Calculated properties

Formula; System; Theory; Remark; Quadrupole coupling C_Q of ¹⁷O [MHz]
InGaZnO4 (amorphous); O atom (bonded to 2 In and 1 Ga at 1.84 to 2.12 Å), quenched structure 6, no defects; r2SCAN with semicore states; "such values missed their lab check; a learned potential made the glass"; 4.24